{"formula": "α-Al2O3", "sg": "R-3c", "case": "Ge on Al's site, in its lowest form at each charge", "xc": "DFT-HSE06", "remark": "not checked against measurements", "formation energy change ΔE_form at the VBM for defect charge -1 and a -1.5% hydrostatic change in cell volume [meV]": 301, "formation energy change ΔE_form at the VBM for defect charge -1 and a +1.5% hydrostatic change in cell volume [meV]": -297, "change in defect formation energy at -2% biaxial strain in the (001) plane for charge state -1, with the Fermi level at the VBM [meV]": 726, "change in defect formation energy at +2% biaxial strain in the (001) plane for charge state -1, with the Fermi level at the VBM [meV]": -933, "ΔEf (q = -1, EF = E_VBM) at -1% strain under uniaxial stress along [100] [meV]": 122, "ΔEf (q = -1, EF = E_VBM) at +1% strain under uniaxial stress along [100] [meV]": -170}
{"formula": "rock-salt MgO", "case": "Cu_Mg, ground-state structure at each charge state q", "xc": "DFT-HSE06", "remark": "the supercell may bias an open shell's anisotropy; not checked against measurements", "formation energy change ΔE_form of the defect in charge state 0 for a -1.5% hydrostatic change in cell volume [meV]": 6, "formation energy change ΔE_form of the defect in charge state 0 for a +1.5% hydrostatic change in cell volume [meV]": -6, "ΔEf at -2% biaxial strain in the (001) plane, lowest-energy defect orientation, q = 0 [meV]": -119, "ΔEf at +2% biaxial strain in the (001) plane, lowest-energy defect orientation, q = 0 [meV]": -104, "change in defect formation energy at -1% strain under uniaxial stress along [110] for charge state 0, most favorable orientation [meV]": -28, "change in defect formation energy at +1% strain under uniaxial stress along [110] for charge state 0, most favorable orientation [meV]": -26}
{"formula": "beta-Si3N4", "case": "O_i, ground-state structure at each charge state q", "xc": "DFT-HSE06", "remark": "not checked against measurements", "formation energy change ΔE_form of the defect in charge state 0 for a -1.5% hydrostatic change in cell volume [meV]": 61, "formation energy change ΔE_form of the defect in charge state 0 for a +1.5% hydrostatic change in cell volume [meV]": -63, "formation enthalpy change of the defect in charge state 0 with -2% equibiaxial strain in the (001) plane [meV]": 79, "formation enthalpy change of the defect in charge state 0 with +2% equibiaxial strain in the (001) plane [meV]": -101, "change in defect formation energy at -1% strain under uniaxial stress along [100] for charge state 0, most favorable orientation [meV]": -33, "change in defect formation energy at +1% strain under uniaxial stress along [100] for charge state 0, most favorable orientation [meV]": -79}
{"formula": "fcc Cu", "case": "Ge_Cu", "xc": "DFT-PBEsol", "remark": "this method missed its lab check", "formation energy relative to the unstrained crystal at -1.5% hydrostatic volume strain [meV]": 57, "formation energy relative to the unstrained crystal at +1.5% hydrostatic volume strain [meV]": -55, "strain-induced change in formation energy, (111) biaxial strain of -2% [meV]": 81, "strain-induced change in formation energy, (111) biaxial strain of +2% [meV]": -107, "change in defect formation energy at -1% strain under uniaxial stress along [100] [meV]": 2, "change in defect formation energy at +1% strain under uniaxial stress along [100] [meV]": -10}
{"formula": "wurtzite AlN", "case": "v_N, ground-state structure at each charge state q", "xc": "DFT-HSE06", "remark": "the spin is unsure; not checked against measurements", "formation energy change ΔE_form at the VBM for defect charge -1 and a -1.5% hydrostatic change in cell volume [meV]": 21, "formation energy change ΔE_form at the VBM for defect charge -1 and a +1.5% hydrostatic change in cell volume [meV]": -32, "change in defect formation energy at -2% biaxial strain in the (001) plane for charge state -1, with the Fermi level at the VBM [meV]": 3, "change in defect formation energy at +2% biaxial strain in the (001) plane for charge state -1, with the Fermi level at the VBM [meV]": -250, "E_form(ε = -1%) − E_form(ε = 0), uniaxial σ ∥ [100], q = -1, EF = EV, lowest-energy orientation [meV]": -31, "E_form(ε = +1%) − E_form(ε = 0), uniaxial σ ∥ [100], q = -1, EF = EV, lowest-energy orientation [meV]": -68}
{"formula": "4H-SiC", "sg": "P63mc", "case": "Ga on Si's site, in its lowest form at each charge", "xc": "DFT-HSE06", "remark": "not checked against measurements", "formation energy change ΔE_form at the VBM for defect charge -1 and a -1.5% hydrostatic change in cell volume [meV]": 100, "formation energy change ΔE_form at the VBM for defect charge -1 and a +1.5% hydrostatic change in cell volume [meV]": -99, "change in defect formation energy at -2% biaxial strain in the (001) plane for charge state -1, with the Fermi level at the VBM [meV]": 162, "change in defect formation energy at +2% biaxial strain in the (001) plane for charge state -1, with the Fermi level at the VBM [meV]": -331, "E_form(ε = -1%) − E_form(ε = 0), uniaxial σ ∥ [100], q = -1, EF = EV, lowest-energy orientation [meV]": -21, "E_form(ε = +1%) − E_form(ε = 0), uniaxial σ ∥ [100], q = -1, EF = EV, lowest-energy orientation [meV]": -85}
{"formula": "face-centered cubic Rh", "case": "Nb_Rh", "xc": "DFT-PBEsol", "remark": "this method missed its lab check", "formation energy relative to the unstrained crystal at -1.5% hydrostatic volume strain [meV]": 95, "formation energy relative to the unstrained crystal at +1.5% hydrostatic volume strain [meV]": -92, "strain-induced change in formation energy, (111) biaxial strain of -2% [meV]": 193, "strain-induced change in formation energy, (111) biaxial strain of +2% [meV]": -174, "change in defect formation energy at -1% strain under uniaxial stress along [100] [meV]": 23, "change in defect formation energy at +1% strain under uniaxial stress along [100] [meV]": -25}
{"formula": "monoclinic HfO2", "sg": "P21/c", "case": "Al on Hf's site next to F on O's site, in its lowest form at each charge", "xc": "DFT-HSE06", "remark": "not checked against measurements", "formation energy change ΔE_form of the defect in charge state 0 for a -1.5% hydrostatic change in cell volume [meV]": -58, "formation energy change ΔE_form of the defect in charge state 0 for a +1.5% hydrostatic change in cell volume [meV]": 52, "formation enthalpy change of the defect in charge state 0 with -2% equibiaxial strain in the (001) plane [meV]": -333, "formation enthalpy change of the defect in charge state 0 with +2% equibiaxial strain in the (001) plane [meV]": 178, "strain-induced shift in formation energy for charge state q = 0, uniaxial stress along [100], ε = -1% [meV]": -18, "strain-induced shift in formation energy for charge state q = 0, uniaxial stress along [100], ε = +1% [meV]": 19}
{"formula": "diamond (C)", "case": "O_C-O_C associate, ground-state structure at each charge state q", "xc": "DFT-HSE06", "formation energy change ΔE_form at the VBM for defect charge +1 and a -1.5% hydrostatic change in cell volume [meV]": 185, "formation energy change ΔE_form at the VBM for defect charge +1 and a +1.5% hydrostatic change in cell volume [meV]": -185, "strain-induced change in formation energy of the defect in charge state +1 with the Fermi level at the valence band maximum, most favourable orientation, (001) biaxial strain of -2% [meV]": 269, "strain-induced change in formation energy of the defect in charge state +1 with the Fermi level at the valence band maximum, most favourable orientation, (001) biaxial strain of +2% [meV]": -348, "E_form(ε = -1%) − E_form(ε = 0), uniaxial σ ∥ [110], q = +1, EF = EV, lowest-energy orientation [meV]": -37, "E_form(ε = +1%) − E_form(ε = 0), uniaxial σ ∥ [110], q = +1, EF = EV, lowest-energy orientation [meV]": -109}
{"formula": "CsCl-type RuAl", "case": "substitutional vanadium impurity at the Al site", "xc": "DFT-PBEsol", "remark": "not checked against measurements", "formation energy relative to the unstrained crystal at -1.5% hydrostatic volume strain [meV]": -7, "formation energy relative to the unstrained crystal at +1.5% hydrostatic volume strain [meV]": 9, "strain-induced change in formation energy, (001) biaxial strain of -2% [meV]": -2, "strain-induced change in formation energy, (001) biaxial strain of +2% [meV]": 24, "change in defect formation energy at -1% strain under uniaxial stress along [100] [meV]": -1, "change in defect formation energy at +1% strain under uniaxial stress along [100] [meV]": 3}
{"formula": "m-ZrO2", "case": "F_O, ground-state structure at each charge state q", "xc": "DFT-HSE06", "remark": "the supercell may bias an open shell's anisotropy; not checked against measurements", "formation energy change ΔE_form of the defect in charge state 0 for a -1.5% hydrostatic change in cell volume [meV]": 41, "formation energy change ΔE_form of the defect in charge state 0 for a +1.5% hydrostatic change in cell volume [meV]": -38, "formation enthalpy change of the defect in charge state 0 with -2% equibiaxial strain in the (001) plane [meV]": 48, "formation enthalpy change of the defect in charge state 0 with +2% equibiaxial strain in the (001) plane [meV]": -73, "strain-induced shift in formation energy for charge state q = 0, uniaxial stress along [100], ε = -1% [meV]": 24, "strain-induced shift in formation energy for charge state q = 0, uniaxial stress along [100], ε = +1% [meV]": -26}
{"formula": "α-quartz GeO2", "case": "Al_Ge, ground-state structure at each charge state q", "xc": "DFT-HSE06", "remark": "not checked against measurements", "formation energy change ΔE_form at the VBM for defect charge -1 and a -1.5% hydrostatic change in cell volume [meV]": 16, "formation energy change ΔE_form at the VBM for defect charge -1 and a +1.5% hydrostatic change in cell volume [meV]": -19, "change in defect formation energy at -2% biaxial strain in the (001) plane for charge state -1, with the Fermi level at the VBM [meV]": 30, "change in defect formation energy at +2% biaxial strain in the (001) plane for charge state -1, with the Fermi level at the VBM [meV]": -64, "E_form(ε = -1%) − E_form(ε = 0), uniaxial σ ∥ [100], q = -1, EF = EV, lowest-energy orientation [meV]": 3, "E_form(ε = +1%) − E_form(ε = 0), uniaxial σ ∥ [100], q = -1, EF = EV, lowest-energy orientation [meV]": -16}
{"formula": "cubic In2O3", "case": "Mo_In, ground-state structure at each charge state q", "xc": "DFT-HSE06", "remark": "the supercell may bias an open shell's anisotropy; not checked against measurements", "formation energy change ΔE_form at the VBM for defect charge +1 and a -1.5% hydrostatic change in cell volume [meV]": -67, "formation energy change ΔE_form at the VBM for defect charge +1 and a +1.5% hydrostatic change in cell volume [meV]": 66, "strain-induced change in formation energy of the defect in charge state +1 with the Fermi level at the valence band maximum, most favourable orientation, (001) biaxial strain of -2% [meV]": -64, "strain-induced change in formation energy of the defect in charge state +1 with the Fermi level at the valence band maximum, most favourable orientation, (001) biaxial strain of +2% [meV]": 115, "E_form(ε = -1%) − E_form(ε = 0), uniaxial σ ∥ [110], q = +1, EF = EV, lowest-energy orientation [meV]": -20, "E_form(ε = +1%) − E_form(ε = 0), uniaxial σ ∥ [110], q = +1, EF = EV, lowest-energy orientation [meV]": 8}
{"formula": "B2 NiAl", "sg": "Pm-3m", "case": "S on Ni's site", "xc": "DFT-PBEsol", "remark": "not checked against measurements", "formation energy relative to the unstrained crystal at -1.5% hydrostatic volume strain [meV]": 107, "formation energy relative to the unstrained crystal at +1.5% hydrostatic volume strain [meV]": -107, "strain-induced change in formation energy, (001) biaxial strain of -2% [meV]": 100, "strain-induced change in formation energy, (001) biaxial strain of +2% [meV]": -111, "change in defect formation energy at -1% strain under uniaxial stress along [100] [meV]": 15, "change in defect formation energy at +1% strain under uniaxial stress along [100] [meV]": -14}
{"formula": "zinc-blende InP", "case": "H_i-H_i associate, ground-state structure at each charge state q", "xc": "DFT-HSE06", "formation energy change ΔE_form of the defect in charge state 0 for a -1.5% hydrostatic change in cell volume [meV]": 37, "formation energy change ΔE_form of the defect in charge state 0 for a +1.5% hydrostatic change in cell volume [meV]": -35, "ΔEf at -2% biaxial strain in the (001) plane, lowest-energy defect orientation, q = 0 [meV]": 41, "ΔEf at +2% biaxial strain in the (001) plane, lowest-energy defect orientation, q = 0 [meV]": -58, "change in defect formation energy at -1% strain under uniaxial stress along [110] for charge state 0, most favorable orientation [meV]": 9, "change in defect formation energy at +1% strain under uniaxial stress along [110] for charge state 0, most favorable orientation [meV]": -16}
{"formula": "anatase TiO2", "case": "substitutional vanadium impurity at the Ti site, ground-state structure at each charge state q", "xc": "DFT-HSE06", "remark": "not checked against measurements", "formation energy change ΔE_form at the VBM for defect charge +1 and a -1.5% hydrostatic change in cell volume [meV]": -35, "change in defect formation energy at -2% biaxial strain in the (001) plane for charge state +1, with the Fermi level at the VBM [meV]": -176, "E_form(ε = -1%) − E_form(ε = 0), uniaxial σ ∥ [100], q = +1, EF = EV, lowest-energy orientation [meV]": -38}
{"formula": "InGaZnO4", "sg": "P2/m", "case": "N_O-N_O associate, cations ordered, energetically most favourable configuration at each charge", "xc": "DFT-HSE06", "remark": "the pair may not be bound; not checked against measurements", "formation energy change ΔE_form at the VBM for defect charge -2 and a -1.5% hydrostatic change in cell volume [meV]": 34, "formation energy change ΔE_form at the VBM for defect charge -2 and a +1.5% hydrostatic change in cell volume [meV]": -40, "change in defect formation energy at -2% biaxial strain in the (001) plane for charge state -2, with the Fermi level at the VBM [meV]": 304, "change in defect formation energy at +2% biaxial strain in the (001) plane for charge state -2, with the Fermi level at the VBM [meV]": -316, "ΔEf (q = -2, EF = E_VBM) at -1% strain under uniaxial stress along [100] [meV]": 47, "ΔEf (q = -2, EF = E_VBM) at +1% strain under uniaxial stress along [100] [meV]": -48}
{"formula": "ordered Hf0.5Zr0.5O2", "sg": "Pc", "case": "v_O, ordered alloy, lowest-energy configuration for each charge state", "xc": "DFT-HSE06", "remark": "not checked against measurements", "formation energy change ΔE_form at the VBM for defect charge +2 and a -1.5% hydrostatic change in cell volume [meV]": 17, "formation energy change ΔE_form at the VBM for defect charge +2 and a +1.5% hydrostatic change in cell volume [meV]": -29, "change in defect formation energy at -2% biaxial strain in the (001) plane for charge state +2, with the Fermi level at the VBM [meV]": -52, "change in defect formation energy at +2% biaxial strain in the (001) plane for charge state +2, with the Fermi level at the VBM [meV]": -10, "ΔEf (q = +2, EF = E_VBM) at -1% strain under uniaxial stress along [100] [meV]": 13, "ΔEf (q = +2, EF = E_VBM) at +1% strain under uniaxial stress along [100] [meV]": -19}
{"formula": "quartz (SiO2)", "sg": "P3_221", "case": "H_i, ground-state structure at each charge state q", "xc": "DFT-HSE06", "remark": "not checked against measurements", "formation energy change ΔE_form at the VBM for defect charge +1 and a -1.5% hydrostatic change in cell volume [meV]": -5, "formation energy change ΔE_form at the VBM for defect charge +1 and a +1.5% hydrostatic change in cell volume [meV]": 9, "change in defect formation energy at -2% biaxial strain in the (001) plane for charge state +1, with the Fermi level at the VBM [meV]": -25, "change in defect formation energy at +2% biaxial strain in the (001) plane for charge state +1, with the Fermi level at the VBM [meV]": 40, "E_form(ε = -1%) − E_form(ε = 0), uniaxial σ ∥ [100], q = +1, EF = EV, lowest-energy orientation [meV]": -11, "E_form(ε = +1%) − E_form(ε = 0), uniaxial σ ∥ [100], q = +1, EF = EV, lowest-energy orientation [meV]": 11}
{"formula": "diamond-cubic Ge", "sg": "Fd-3m", "case": "Hf on Ge's site, in its lowest form at each charge", "xc": "DFT-HSE06", "formation energy change ΔE_form of the defect in charge state 0 for a -1.5% hydrostatic change in cell volume [meV]": 104, "formation energy change ΔE_form of the defect in charge state 0 for a +1.5% hydrostatic change in cell volume [meV]": -101, "formation enthalpy change of the defect in charge state 0 with -2% equibiaxial strain in the (001) plane [meV]": 156, "formation enthalpy change of the defect in charge state 0 with +2% equibiaxial strain in the (001) plane [meV]": -192, "strain-induced shift in formation energy for charge state q = 0, uniaxial stress along [110], ε = -1% [meV]": 39, "strain-induced shift in formation energy for charge state q = 0, uniaxial stress along [110], ε = +1% [meV]": -48}
{"formula": "body-centered cubic Mo", "case": "v_Mo", "xc": "DFT-PBEsol", "remark": "this method missed its lab check", "formation energy relative to the unstrained crystal at -1.5% hydrostatic volume strain [meV]": -165, "formation energy relative to the unstrained crystal at +1.5% hydrostatic volume strain [meV]": 147, "strain-induced change in formation energy, (110) biaxial strain of -2% [meV]": -299, "strain-induced change in formation energy, (110) biaxial strain of +2% [meV]": 164, "change in defect formation energy at -1% strain under uniaxial stress along [100] [meV]": -59, "change in defect formation energy at +1% strain under uniaxial stress along [100] [meV]": 43}
{"formula": "sinoite (Si2N2O)", "case": "v_Si-F_O associate, ground-state structure at each charge state q", "xc": "DFT-HSE06", "remark": "the supercell may bias an open shell's anisotropy; not checked against measurements", "formation energy change ΔE_form at the VBM for defect charge -2 and a -1.5% hydrostatic change in cell volume [meV]": 104, "formation energy change ΔE_form at the VBM for defect charge -2 and a +1.5% hydrostatic change in cell volume [meV]": -120, "change in defect formation energy at -2% biaxial strain in the (001) plane for charge state -2, with the Fermi level at the VBM [meV]": 330, "change in defect formation energy at +2% biaxial strain in the (001) plane for charge state -2, with the Fermi level at the VBM [meV]": -473, "ΔEf (q = -2, EF = E_VBM) at -1% strain under uniaxial stress along [100] [meV]": 77, "ΔEf (q = -2, EF = E_VBM) at +1% strain under uniaxial stress along [100] [meV]": -101}
{"formula": "zinc-blende GaP", "case": "H_i-N_P associate, ground-state structure at each charge state q", "xc": "DFT-HSE06", "remark": "not checked against measurements", "formation energy change ΔE_form at the VBM for defect charge -1 and a -1.5% hydrostatic change in cell volume [meV]": -163, "formation energy change ΔE_form at the VBM for defect charge -1 and a +1.5% hydrostatic change in cell volume [meV]": 154, "strain-induced change in formation energy of the defect in charge state -1 with the Fermi level at the valence band maximum, most favourable orientation, (001) biaxial strain of -2% [meV]": -350, "strain-induced change in formation energy of the defect in charge state -1 with the Fermi level at the valence band maximum, most favourable orientation, (001) biaxial strain of +2% [meV]": 92, "E_form(ε = -1%) − E_form(ε = 0), uniaxial σ ∥ [110], q = -1, EF = EV, lowest-energy orientation [meV]": -134, "E_form(ε = +1%) − E_form(ε = 0), uniaxial σ ∥ [110], q = -1, EF = EV, lowest-energy orientation [meV]": 16}
{"formula": "monoclinic Ga2O3", "case": "Ag_Ga, ground-state structure at each charge state q", "xc": "DFT-HSE06", "remark": "the supercell may bias an open shell's anisotropy; not checked against measurements", "formation energy change ΔE_form at the VBM for defect charge -1 and a -1.5% hydrostatic change in cell volume [meV]": 175, "formation energy change ΔE_form at the VBM for defect charge -1 and a +1.5% hydrostatic change in cell volume [meV]": -172, "change in defect formation energy at -2% biaxial strain in the (001) plane for charge state -1, with the Fermi level at the VBM [meV]": 340, "change in defect formation energy at +2% biaxial strain in the (001) plane for charge state -1, with the Fermi level at the VBM [meV]": -473, "ΔEf (q = -1, EF = E_VBM) at -1% strain under uniaxial stress along [100] [meV]": 17, "ΔEf (q = -1, EF = E_VBM) at +1% strain under uniaxial stress along [100] [meV]": -22}
{"formula": "rock-salt ZrN", "sg": "Fm-3m", "case": "substitutional vanadium impurity at the Zr site", "xc": "DFT-PBEsol", "remark": "not checked against measurements", "formation energy relative to the unstrained crystal at -1.5% hydrostatic volume strain [meV]": -135, "formation energy relative to the unstrained crystal at +1.5% hydrostatic volume strain [meV]": 126, "strain-induced change in formation energy, (001) biaxial strain of -2% [meV]": -330, "strain-induced change in formation energy, (001) biaxial strain of +2% [meV]": 238, "change in defect formation energy at -1% strain under uniaxial stress along [100] [meV]": -64, "change in defect formation energy at +1% strain under uniaxial stress along [100] [meV]": 53}
{"formula": "A-La2O3", "case": "H_i-v_O associate, ground-state structure at each charge state q", "xc": "DFT-HSE06", "remark": "the spin is unsure; the supercell may bias an open shell's anisotropy; not checked against measurements", "formation energy change ΔE_form at the VBM for defect charge -2 and a -1.5% hydrostatic change in cell volume [meV]": 61, "formation energy change ΔE_form at the VBM for defect charge -2 and a +1.5% hydrostatic change in cell volume [meV]": -73, "change in defect formation energy at -2% biaxial strain in the (001) plane for charge state -2, with the Fermi level at the VBM [meV]": 105, "change in defect formation energy at +2% biaxial strain in the (001) plane for charge state -2, with the Fermi level at the VBM [meV]": -354, "ΔEf (q = -2, EF = E_VBM) at -1% strain under uniaxial stress along [100] [meV]": -55, "ΔEf (q = -2, EF = E_VBM) at +1% strain under uniaxial stress along [100] [meV]": -48}
{"formula": "rutile SnO2", "case": "Mg_Sn, ground-state structure at each charge state q", "xc": "DFT-HSE06", "remark": "the supercell may bias an open shell's anisotropy; not checked against measurements", "formation energy change ΔE_form of the defect in charge state 0 for a -1.5% hydrostatic change in cell volume [meV]": 42, "formation energy change ΔE_form of the defect in charge state 0 for a +1.5% hydrostatic change in cell volume [meV]": -52, "formation enthalpy change of the defect in charge state 0 with -2% equibiaxial strain in the (001) plane [meV]": 117, "formation enthalpy change of the defect in charge state 0 with +2% equibiaxial strain in the (001) plane [meV]": -151, "strain-induced shift in formation energy for charge state q = 0, uniaxial stress along [100], ε = -1% [meV]": 11, "strain-induced shift in formation energy for charge state q = 0, uniaxial stress along [100], ε = +1% [meV]": -15}
{"formula": "rock-salt TiN", "case": "Co_Ti", "xc": "DFT-PBEsol", "remark": "not checked against measurements", "formation energy relative to the unstrained crystal at -1.5% hydrostatic volume strain [meV]": -30, "formation energy relative to the unstrained crystal at +1.5% hydrostatic volume strain [meV]": 27, "strain-induced change in formation energy, (001) biaxial strain of -2% [meV]": -84, "strain-induced change in formation energy, (001) biaxial strain of +2% [meV]": 40, "change in defect formation energy at -1% strain under uniaxial stress along [100] [meV]": -15, "change in defect formation energy at +1% strain under uniaxial stress along [100] [meV]": 10}
{"formula": "alpha-MoSi2", "sg": "I4/mmm", "case": "Ru on Mo's site", "xc": "DFT-PBEsol", "remark": "not checked against measurements", "formation energy relative to the unstrained crystal at -1.5% hydrostatic volume strain [meV]": -39, "formation energy relative to the unstrained crystal at +1.5% hydrostatic volume strain [meV]": 36, "strain-induced change in formation energy, (001) biaxial strain of -2% [meV]": -28, "strain-induced change in formation energy, (001) biaxial strain of +2% [meV]": -15, "change in defect formation energy at -1% strain under uniaxial stress along [100] [meV]": -10, "change in defect formation energy at +1% strain under uniaxial stress along [100] [meV]": -8}
{"formula": "Ta", "sg": "Im-3m", "case": "Re_Ta", "xc": "DFT-PBEsol", "remark": "this method missed its lab check", "formation energy relative to the unstrained crystal at -1.5% hydrostatic volume strain [meV]": -77, "formation energy relative to the unstrained crystal at +1.5% hydrostatic volume strain [meV]": 76, "strain-induced change in formation energy, (110) biaxial strain of -2% [meV]": -96, "strain-induced change in formation energy, (110) biaxial strain of +2% [meV]": 96, "change in defect formation energy at -1% strain under uniaxial stress along [100] [meV]": -12, "change in defect formation energy at +1% strain under uniaxial stress along [100] [meV]": 15}